Compound	Space group	Method	Remark	Maximum zone-center phonon frequency (no LO-TO splitting) [cm⁻¹]
LiFe2Si (lithium iron silicide)	Fm-3m	WC	without LO-TO splitting	539